DFT results

DFT (r2SCAN) predicts that CuGaTeS in Cc has a bulk modulus B of 67 GPa.
hybrid DFT (HSE06) predicts that Ca8Mn15GeSb16 in Cm has a theoretical band gap of 0.61 eV.
r2SCAN+rVV10 predicts that MoTe6O6F30 in P-1 has a theoretical density of 4.44 g cm⁻³, a formation energy with respect to competing phases of 15 meV per atom and an E_coh per atom of 3.59 eV atom⁻¹.
r2SCAN+rVV10 gives Ba2HfTiO6 in Fm-3m a theoretical density of 7.35 g cm⁻³, a formation energy with respect to competing phases of 2 meV per atom and an E_coh per atom of 6.92 eV atom⁻¹.
DFT (r2SCAN) predicts that Mn3Al2B2 in Cmmm (spin-unpolarized) has a theoretical density of 5.84 g cm⁻³, an E_coh per atom of 4.39 eV atom⁻¹ and a density of states at the Fermi level of 0.761 per eV per atom.
DFT (r2SCAN) predicts that the (100) PbTiO4 surface in I4_1md has a specific surface energy of 0.79 J/m2.
DFT (r2SCAN) predicts that Cs3PrSb2O6 in P-3m1 (remark: 4f moments left out) has a net magnetic moment μ of 0.00 Bohr magnetons per atom.
DFT (r2SCAN) predicts that orthorhombic TiNiSi has a shear modulus of elasticity of 115 GPa and an elastic modulus (E) of 286 GPa.
DFT (r2SCAN) gives the (110) surface of Mg2HgZnSe4 in I-42m a specific surface energy of 0.41 J/m2.
r2SCAN, against HSE06's band edges gives Ni on B's site in BN in F-43m a defect donor level below the conduction band edge of 4.98 eV, an acceptor charge transition level referenced to the VBM of 3.15 eV, an ionization energy of the deepest defect level, measured from the nearer band edge of 2.65 eV, a defect-related photoluminescence (PL) peak energy of 2.68 eV and a classical carrier capture barrier ΔE_b of 3.82 eV.
DFT (r2SCAN) predicts that RbSr2BiO5 in Pnma has a net magnetic moment μ of 0.00 Bohr magnetons per atom.
r2SCAN+U+rVV10 gives V2O3(OH)2 in C2/m (remark: the magnetic order is undecided) a highest magnetic moment on any atom of 0.79 μB, a saturation magnetisation μ_0M_s of 0.27 T and a ferromagnetic stabilization energy relative to the lowest competing magnetic order of 1 meV per magnetic atom.
hybrid DFT (HSE06) predicts that AuRhTe4 in P2/m has a theoretical band gap of 0.00 eV.
r2SCAN+rVV10 gives LiCu4Zn8 in I4/mmm a shear modulus of elasticity of 49 GPa and an elastic modulus (E) of 126 GPa.
DFT (r2SCAN) gives Co4ZnSi3 in R3 a highest magnetic moment on any atom of 0.69 μB, a saturation magnetisation μ_0M_s of 0.29 T, a Fermi-level spin polarization magnitude of 44 % and a ferromagnetic stabilization energy relative to the lowest competing magnetic order of 27 meV per magnetic atom.
the study of adsorption in HSE06+D4 (starting from r2SCAN's structures) gives the (102) YCuAsO surface in P4/nmm a CO adsorption energy (HSE06+D4) of -0.59 eV.
HSEsol gives MgCd2O3 in P-3m1 a theoretical band gap of 2.12 eV.
r2SCAN+U gives a neutral vacant vanadium site in CrVO4-type vanadium(III) orthophosphate in Cmcm (V-rich conditions) an E_f of 7.58 eV.
r2SCANh gives Zn2Ge2AsP3 in C2 a theoretical minimum direct band gap of 2.01 eV, a theoretical electronic band gap E_g with SOC included of 1.82 eV, a theoretical density of 4.51 g cm⁻³ and a formation energy with respect to competing phases of 4 meV per atom.
DFT (r2SCAN) gives MgAuZn2 in I4/mmm a V/N of 15.7 Å³/atom.
RPBE gives the (001) α-BaZn2As2 surface (remark: on (001), next to As and Ba) an activation barrier E_a for dissociating gaseous H2 on the surface, calculated with the RPBE functional of 0.668 eV and a RPBE transition-state energy for H2 dissociation of 0.67 eV.
r2SCAN+rVV10 gives Fe7Ge3 in C2/m a V/N of 12.4 Å³/atom.
DFT (r2SCAN) predicts that Fe6SnSi in P4/mmm has a V/N of 12.6 Å³/atom.
HSEsol predicts that Rb8KNa15Sb8Se32 in I-4 has a theoretical electronic band gap E_g with SOC included of 2.52 eV, a theoretical density of 3.74 g cm⁻³ and a formation energy with respect to competing phases of 4 meV per atom.
DFT (r2SCAN) gives thallium dissolved at low concentration in Y2Ge5 in Pmmn a Tl solution enthalpy of 0.52 eV, a solution energy of Tl at the solubility limit of 0.52 eV and a ΔV per Tl atom of 10.6 Å3.
hybrid DFT (HSE06) gives Zn2HfO4 in C2/m a V/N of 12.9 Å³/atom.
DFT (r2SCAN) predicts that the (101) surface of Fe7Al12 in P-1 has a workfunction of 4.18 eV.
DFT (r2SCAN) gives the (001) LaGd7Ga8O24 surface in Cm a specific surface energy of 1.38 J/m2.
G0W0@r2SCAN predicts that Ge3Si13 in P1 has a bandgap calculated with G0W0 of 1.25 eV.
DFT (r2SCAN) predicts that Fe6Ga2B in P-62m has a theoretical density of 7.73 g cm⁻³, a formation energy with respect to competing phases of 21 meV per atom, an E_coh per atom of 4.57 eV atom⁻¹ and a density of states at the Fermi level of 0.64 per eV per atom.
r2SCAN+rVV10 predicts that Cu2B2SeS3 in C2 has an enthalpy of formation of -0.39 eV atom⁻¹.
DFT (r2SCAN) predicts that ZnGa2GeO6 in R3 has an enthalpy of formation of -1.89 eV atom⁻¹.